First-principles data

We ran DFT (PBEsol) on FeSO₄ [Cmcm] (same cell size and shape as FeSeO₄) (remark: doubtful) and found that its density of states within about 0.4 eV of the Fermi energy is 0.446 states/eV per atom and its spin polarisation in the vicinity of the Fermi level is -28.24 %.